r²SCAN run on As4Ir3PdSr2 (P-4m2, tetragonal) finished: imaginary part of the interband dielectric function at 3 eV = 7.1, imaginary part of the interband dielectric function at 5 eV = 7.3
r2SCAN+rVV10 run on CeCuKTe4 (P4/nmm, tetragonal) finished: volume magnetization μ0M = 0.052 T, Fermi-level spin polarization = 10 %